Simulation summary

## a-InGaO (In:Ga = 1:5), O atom (bonded to 1 In and 2 Ga; 3.18 Å from the defect) at interstitial H (charge +1; as a hydroxyl; nearest metals Ga at 2.5 Å, Ga at 2.6 Å, In at 2.8 Å, Ga at 2.8 Å and Ga at 2.8 Å)
DFT-r2SCAN results
remark: not checked against measurements; a learned potential made the glass; includes a lasting rearrangement of the glass; without the cell's charged background, about 0.2 eV higher per unit of positive charge; with the core hole its sign may differ
initial-state ΔBE(O 1s) vs. the O mean in the defect-free film: 0.34 eV
initial-state ΔBE(O 1s) vs. the same atom without the defect: -0.03 eV